DFT results

transition-state theory on RPBE with r2SCAN+rVV10's prefactor gives an isolated Cu adatom at an Ni-alloyed A-type step edge on Cu(111) (Ni in alternate edge sites) (remark: the same calculation in r2SCAN+rVV10 missed its lab check on barriers; the added element's arrangement is assumed; only a scale, as the barrier is under 3 kT) a per-path rate constant for adatom hopping on the terrace at 25 °C of 1.5e+11 s⁻¹, a per-path rate constant for adatom hopping on the terrace at 100 °C of 2.5e+11 s⁻¹, a per-path rate constant for adatom hopping on the terrace at 250 °C of 4.5e+11 s⁻¹ and a per-path rate constant for adatom hopping on the terrace at 400 °C of 6.3e+11 s⁻¹.

transition-state theory on PBEsol predicts that a single Ir adatom at a square-microfacet (A-type) step on the Rh(111) surface (remark: the same calculation in r2SCAN+rVV10 missed its lab check on barriers; the adatom is metastable, as it's lower once it enters or rearranges the surface) has a per-path rate constant for adatom hopping on the terrace at 25 °C of 9.9e+07 s⁻¹, a per-path rate constant for adatom hopping on the terrace at 100 °C of 7.5e+08 s⁻¹, a per-path rate constant for adatom hopping on the terrace at 250 °C of 7.4e+09 s⁻¹ and a per-path rate constant for adatom hopping on the terrace at 400 °C of 2.7e+10 s⁻¹.